First-principles data

Task: estimate the RPBE//rev-vdW-DF2 result for the reaction Ru(C2H5)(Cp)* → Ru(Cp)* + C2H5* on Ru(10-11) (remark: this method puts whole depositions too far uphill).
Answer: reaction energy at infinite separation of the adsorbed species -0.99 eV

Q: What does RPBE//r2SCAN+rVV10 give for the reaction H* + H* → H2(g) (recombinative desorption) with one atom from each of two neighbouring top atoms that aren't dimerised (SiH-H and GeH-H) on H-terminated Si(001)-(2×1) (2.36 nm² simulation cell) (remark: not checked against measurements)?
A: The ΔE_rxn (separated products) is -0.23 eV, the surface reaction energy excluding product desorption is -0.20 eV and the E_des of the gaseous product is -0.03 eV.